HSE06 predicts that CuSc2O (R3m) (+1.5% biaxial strain in the (0001) plane) has a frequency of the lowest Γ-point optical mode (negative values denote imaginary frequencies) of 143.6 cm⁻¹. LDA gives hexagonal LaNi₂Ga (P6₃/mmc) a formation energy of -0.53 eV atom⁻¹. r2SCAN gives tetragonal MgS (P4₂/mnm) (P = 6 GPa) a highest Γ-point phonon frequency of the simulation cell of 354.2 cm⁻¹. r2SCAN predicts that tetragonal Rb₂NaInF₆ (I4/m) (remark: doubtful) has a Debye temperature from elastic constants of 317.0 K. r2SCAN gives Tl2PdHgF6 (C2/m) (remark: without LO-TO splitting) a highest-frequency Γ mode without LO–TO splitting of 499 cm⁻¹. PBEsol predicts that A-type Gd₂O₃ (+2.25% [11̄00]/[0001] shear strain) has a frequency of the lowest Γ-point optical mode (negative values denote imaginary frequencies) of 102.9 cm⁻¹. PET-OMat-S (machine-learned potential) predicts that orthorhombic NaLiCa₂AsP (Pmm2) ((1+1) SL) has a bulk modulus B of 35 GPa. evGW@r²SCAN predicts that Sc2InN3 (P-3m1) (-1.2% biaxial strain in the (0001) plane) has a computed band-gap energy of 2.35 eV. TM predicts that cubic LiAg₃HfSe₄ (P4̄3m) has a computed band-gap energy of 1.38 eV. Experimentally, unstrained Sb2S3 (Pnma) has a smallest direct gap of 1.72 eV (single crystal, optical absorption). LDA gives monoclinic Sb₂S₃ (P2₁/c) (+0.8% isotropic strain within the (010) plane) a computed minimum direct band gap of 1.514 eV. r2SCAN predicts that rhombohedral ordered BiSe₀.₅S₀.₅ (R3m) has an electronic density of states near the Fermi level (within about 0.2 eV) of 0.379 states/eV per atom and an average Fermi velocity of 6.971 10⁵ m/s. PBEsol gives monoclinic HfSnO₄ (C2/m) (remark: doubtful: it includes the strain energy of another functional's geometry) a formation energy of -2.46 eV atom⁻¹. PET-OMAD-S (machine-learned potential) gives Pb7S2Se2Te3 (C2/m) a frequency of the lowest Γ-point optical mode (negative values denote imaginary frequencies) of 21.58 cm⁻¹. PBEsol predicts that tetragonal Y₂FeZnC (P4/mmm) (uniaxially strained by +2.4% along [110]) has an electronic density of states near the Fermi level (within about 0.2 eV) of 0.420 states/eV per atom, an energy relative to the unstrained structure of 3.310 meV/atom and a uniaxial normal stress (compression negative) of 2.578 GPa. HISS gives Pt2CdGa2 (P-3m1) an electronic density of states near the Fermi level (within about 0.2 eV) of 0.278 states/eV per atom. PBEsol gives orthorhombic Si₂Ge₃C (Imm2) (P = 20 GPa) a volume per atom of 15.3 Å^3/atom.